Computed values

DFT-PBEsol gives Al2AsInSb2 (space group #119) a bulk modulus of 55 GPa. DFT-PBEsol gives CsI4Na3 (space group #221) a bulk modulus of 14 GPa. DFT-PBEsol predicts that rock-salt AsSc (at 15 gigapascals) has a bulk modulus of 149 GPa. PET-OMat-S (machine-learned potential) gives HfTiN2 (space group R3m) a bulk modulus of 189 GPa.